DFT results

Q: What does rev-vdW-DF2 give for an adlayer of EtCp on Al-terminated NiAl(100) (in-plane cell area 1.0 nm²) (remark: not checked against measurements; at best metastable in rev-vdW-DF2; a forced packing, past saturation)?
A: The average formation energy per adsorbate with respect to CH4 and H2 gases, 5.0 adsorbates/nm² is 6.41 eV.

Task: estimate the r2SCAN+rVV10 result for the reaction Be (adatom) + Ga (top layer) → Be (top layer) + Ga (adatom) (an adatom's exchange into the top layer) on clean GaP (110) facet (A = 1.25 nm² per surface cell) (remark: not checked against measurements).
Answer: ΔE‡ 0.43 eV and reverse reaction barrier 1.71 eV

Task: estimate the HSE06 result for the (Mg_Si + S_C) complex in 4H-SiC in #186 (4H polytype, charge +1, spin 1/2, on the quasi-cubic site of C and the quasi-cubic site of Si, about C1 symmetry, nucleus: Si with 4 C at 1.85 to 1.89 Å, 1.85 Å from the atom with the most spin) (remark: the isotropic part lacks core polarization).
Answer: weakest principal silicon-29 hyperfine coupling 28.8 MHz, intermediate-magnitude principal value of the ²⁹Si hyperfine tensor 32.2 MHz and ²⁹Si A-tensor eigenvalue of greatest magnitude 33.4 MHz

Task: estimate the DD-PBE0 on HSE06 geometries result for W on Hf's site next to a vacancy of O in monoclinic HfO2 in P21/c (charge +2, spin 1, on the O site with 3 Hf at a mean 2.08 Å, about C1 symmetry, nucleus: O with 1 W at 1.93 Å and 2 Hf at 2.12 to 2.22 Å, 1.93 Å from the atom with the most spin).
Answer: ¹⁷O Fermi contact term 2.02 MHz, A_dip(¹⁷O) (A∥ = A_iso + 2A_dip) -3.80 MHz, ¹⁷O quadrupolar coupling constant CQ 2.90 MHz and net spin within the atom's Voronoi cell 0.057 electrons

Q: What does r2SCAN+rVV10 give for the reaction O-GaMe2* + glycol → O-GaMe(OCH2CH2OH)* + CH4 (co-reactant's ligand exchange; following O-H* + GaMe3 → O-GaMe2* + CH4; the grafted Ga is bonded to one O and one OH of the surface) on α-cristobalite SiO2(101) slab with 4.9 single Si–OH groups per square nanometer of surface (in-plane supercell area of 1.63 nm²)?
A: The zero-point correction to the barrier height measured from the adsorbed reactants is -0.19 eV, the zero-point energy of the transition state relative to that of the isolated reactants is -0.17 eV and the zero-point energy correction to the reaction energy (separated reactants to separated products) is -0.07 eV.

Task: estimate the PBEsol ΔSCF on r2SCAN geometries result for the (Ca_Zr + Ta_Zr) complex in monoclinic ZrO2 in #14 (charge -1, atom: O with 1 Ta at 1.86 Å, 1 Zr at 2.16 Å and 1 Ca at 2.26 Å, 1.9 Å from the defect) (remark: such values missed their lab check).
Answer: O 1s BE shift referenced to the same crystallographic site in the pristine host 0.06 eV and O 1s BE shift referenced to the mean over O sites in the pristine host -0.17 eV

Task: estimate the r2SCAN with semicore states result for an O atom (bonded to 2 Ga and 1 Zn at 1.83 to 1.97 Å) in amorphous Ga-Zn mixed oxide with a molar Ga-to-Zn ratio of 1:1 (quenched sample no. 5, free of defects) (remark: such values missed their lab check; a learned potential made the glass).
Answer: electric quadrupole coupling constant C_Q of the O-17 nucleus 5.32 MHz

Q: What does PBEsol give for an ordered alloy with Mn on 1 of 8 In sites in InP in F-43m (neutral In7MnP8 cell of symmetry F-43m, in tension along [111], other stresses relaxed) (remark: not checked against measurements; earlier instabilities weren't tested)?
A: The ideal tensile strength (first maximum of the true stress) is 13.2 GPa, the engineering tensile strain at peak stress is 19.1 % and the relative change in ideal tensile strength (ITS) compared with the undoped material is 5.4 %.